DFT results

## Si₄₄O₆₆ model of amorphous SiOₓ with x = 1.5, reaction Si-O + NH3 → Si-NH2 + H-O of one molecule with one Si-O bond, at one 1.64 Å bond picked for a low transition state, with the attacked Si bonded to 3 O and 1 Si, and the leaving O to 2 Si at an angle of 141° to the bond, with the molecule beside it, before it reacts
r2SCAN+rVV10 results
remark: the glass is a bond-switching model
Si(attacked)–O(leaving) distance: 1.71 Å
Si···N separation of the attacked centre and the guest molecule's N: 1.96 Å
N(molecule)–H(transferred) distance: 1.02 Å
internuclear distance r from the migrating H to the leaving-group O: 2.37 Å

## non-crystalline Zn₂SiO₄, reaction Si-O + NH3 → Si-NH2 + H-O of one molecule with one Si-O bond, at one 1.63 Å bond picked for a low transition state, with the attacked Si bonded to 4 O, and the leaving O to 1 Si and 2 Zn at angles of 112° and 141° to the bond, with the molecule beside it, before it reacts
r2SCAN+rVV10 results
remark: a learned potential made the glass; other bonds change too
Si(attacked)–O(leaving) distance: 1.62 Å
Si···N separation of the attacked centre and the guest molecule's N: 3.09 Å
N(molecule)–H(transferred) distance: 1.02 Å
internuclear distance r from the migrating H to the leaving-group O: 2.69 Å

## Si₄₀O₇₀ model of amorphous SiOₓ with x = 1.75, reaction Si-O + HBr → Si-Br + H-O of one molecule with one Si-O bond, TS structure for a 1.62 Å scissile bond chosen as representative, where the attacked silicon has 4 O ligands and the leaving oxygen binds 2 Si at 127° to the bond
r2SCAN+rVV10 results
remark: the glass is a bond-switching model; the attacked bond doesn't fully break
Si(attacked)–O(leaving) distance: 1.84 Å
Si···Br separation of the attacked centre and the guest molecule's Br: 2.63 Å
Br(molecule)–H(transferred) distance: 2.01 Å
internuclear distance r from the migrating H to the leaving-group O: 1.01 Å

## Si₃₀B₈O₇₂ model of borosilicate glass with four B for every 15 Si, reaction Si-O + HCl → Si-Cl + H-O of one molecule with one Si-O bond, pre-reaction complex at a representative 1.62 Å Si–O bond, attacked Si coordinated by 4 O, leaving O by 2 Si at 151° to that bond
r2SCAN+rVV10 results
remark: the glass is a bond-switching model
Si(attacked)–O(leaving) distance: 1.62 Å
Si···Cl separation of the attacked centre and the guest molecule's Cl: 6.20 Å
Cl(molecule)–H(transferred) distance: 1.29 Å
internuclear distance r from the migrating H to the leaving-group O: 6.88 Å